When S on O's site near the interface of amorphous HfO2 on monolayer MoS2 (1.2 Å into the amorphous HfO2 from interface 1, at a site bonded to 3 Hf) is calculated with HSE06+D3(BJ) (remark: one site in one model; the glass itself may hold the carrier; includes a wider rearrangement of the stack; not converged with the cell's size; this method missed its lab check), the E(+6/+5) − E$_v$, 1L-MoS$_2$ is 0.18 eV, the adiabatic (+6/+5) trap level below the monolayer MoS$_2$ conduction band is 1.94 eV, the ε(+6/+5) − E$_{VBM}$, a-HfO$_2$ is 1.01 eV and the E$_C$ − E$_t$ (+6/+5, a-HfO$_2$) is 4.55 eV.